Computed values

At the r²SCAN level, a carbon–fluorine defect pair (CO–FO) in alpha-Al₂O₃ in R3̄c, No. 167 (charge state -3) (remark: such values missed their lab check, which had only other elements) shows an initial-state Al 2p binding-energy shift from the perfect crystal (one atom 3.6 Å from the defect's centre) of -1.52 eV.